Within DFT (LDA), a (010) slab of HgGa2Se2 (C2/m, #12) (5.6 Å film) is found to have a theoretical band-gap energy of 0.60 eV.

Within HISS, the (101) surface of Nb5W4Mo (P4/mmm) (6.3 Å film) is found to have a theoretical band-gap energy of 0.00 eV.

The (111) surface of Nb (Fd-3m) (15.4 Å film) was studied in DFT-PBEsol, where its theoretical band-gap energy equals 0.00 eV. In the lab, bulk Nb (Im-3m) shows a band gap of 0 eV (a metal, no gap).

K2LiGaAs2 (Cmce, #64) was studied in DFT-HSE06, where its theoretical band-gap energy equals 1.50 eV.

Within DFT-HSE06, a (100) slab of Sc2Ni2Si (Immm, #71) (7.8 Å film) is found to have a theoretical band-gap energy of 0.00 eV.

Within DFT-HSE06, a (010) slab of BaRu2Ge2 (Fddd, #70) (15.7 Å film) is found to have a theoretical band-gap energy of 0.00 eV.

Within vdW-DF3-opt1, the (101) surface of Ca3Al2O6 (I4/mmm) (7.2 Å film) is found to have a theoretical band-gap energy of 2.80 eV.

Within DFT-HSE06, a (001) slab of SrPd4Bi2 (P4_2/mnm, #136) (10.9 Å film) is found to have a theoretical band-gap energy of 0.00 eV.

La2Pt3ZnSn4 (P-4m2, #115) was studied in DFT-PBEsol, where its theoretical band-gap energy equals 0.00 eV.

A (110) slab of Ti4Co5Cu (P4/mmm, #123) (8.4 Å film) was studied in r²SCAN+rVV10, where its theoretical band-gap energy equals 0.00 eV.

Within BLYP+D3(BJ), Ga2AlInP3As (Cm) is found to have a theoretical band-gap energy of 1.18 eV.

Within DFT-HSE06, a (110) slab of Ga3As2Sb (Cmc2_1, #36) (8.1 Å film) is found to have a theoretical band-gap energy of 1.83 eV.

The (010) surface of PtNi3 (C2/m) (3.9 Å film) was studied in PBEsol+SOC, where its theoretical band-gap energy equals 0.00 eV.

A (11-20) slab of Ir2Co3Ag (P3m1, #156) (8.0 Å film) was studied in DFT-HSE06, where its theoretical band-gap energy equals 0.00 eV.

Within HSEsol, a two-dimensional (2D) nanosheet of PbFI (P4/nmm, #129) (2 layers) is found to have a theoretical band-gap energy of 2.81 eV.

Within r²SCAN+rVV10, a (10-10) slab of C14 HfFe2 (8.4 Å film) is found to have a theoretical band-gap energy of 0.00 eV.

Within PBEsol+SOC, CsKNaUCl6 (F-43m, #216) is found to have a theoretical band-gap energy of 0.29 eV.

Within DFT-r2SCAN, Sc5Zn4Al (P4/mmm) is found to have a theoretical band-gap energy of 0.00 eV.

Within PBEsol+DMFT, HfNiP (Pnma, #62) is found to have a theoretical band-gap energy of 0.00 eV.

Within vdW-DF3-opt1, a (100) slab of V7Sn (I4/mmm, #139) (10.6 Å film) is found to have a theoretical band-gap energy of 0.00 eV.

In2MnTeO8 (Cmmm, #65) was studied in GAM (remark: doubtful: the gap is so narrow that the bands may be crossed or inverted), where its theoretical band-gap energy equals 0.14 eV.

Within HSE12s, HfFe4Ge2 (P4_2/mnm, #136) is found to have a theoretical band-gap energy of 0.00 eV.

A (11-20) slab of SrCuBi (P-6m2, #187) (18.2 Å film) was studied in r²SCAN+rVV10+SOC, where its theoretical band-gap energy equals 0.00 eV.

Within HISS, Tl2ZnF4 (I4/mmm) is found to have a theoretical band-gap energy of 5.32 eV.